formula, case, functional, remark, "Δ(2γ_int) per solute atom in the Rice-Wang model, solute at its most stable site on either fracture surface (negative = embrittling) [eV]", "change in ideal work of separation per area, solute in its most stable free-surface site on either side [J m-2]"
iridium at the [1-10] tilt Σ3 (112) symmetric coincidence-site-lattice grain boundary in BCC Mo, Γ = 1/0.73 atoms/nm², DFT (r2SCAN), only its sign was checked against measurements, -0.34, -0.07